Calculated properties

* Ni2SnZr (space group P63/mmc, No. 194), (10-10) face, 11.0 Å slab: DFT-HSE06 work function 3.56 eV
* AlAuCaSr (space group Amm2, No. 38), (110) face, 7.8 Å slab: DFT-r2SCAN work function 3.08 eV
* Rh3V2 (space group Immm, No. 71), (001) face, 20.6 Å slab: r²SCAN+SOC work function 4.21 eV
* Pt6Rh2Ru (space group C2/m, No. 12), (010) face, 3.9 Å slab: DFT-r2SCAN work function 5.64 eV
* PPdRu (space group F-43m, No. 216), (110) face, 5.9 Å slab: optB88-vdW work function 5.03 eV
* GeNi3PdSi (space group P3m1, No. 156), (11-20) face, 4.0 Å slab: DFT-PBEsol work function 4.94 eV
* Ir4Nb3Zn (space group P4/mmm, No. 123), (110) face, 4.0 Å slab: DFT-PBEsol work function 4.45 eV
* Fe5ScTa4 (space group P4/mmm, No. 123), (110) face, 8.6 Å slab: DFT-r2SCAN (remark: doubtful) work function 4.54 eV
* AsCu4 (space group I4/m, No. 87), (110) face, 4.1 Å slab: N12 work function 3.86 eV
* CrS8Sb3 (space group R-3m, No. 166), sheet, 1 monolayer: HSE03 (remark: doubtful: this k-mesh is coarse for a metal) work function 5.52 eV
* Ge2LaPtRh, (100) film, with a thickness of about 8 Å, orientation given in the ordered crystal's own axes: DFT-PBEsol work function 4.09 eV
* MoV6W5 (space group Immm, No. 71), (001) face, 12.9 Å slab: DFT-r2SCAN work function 4.85 eV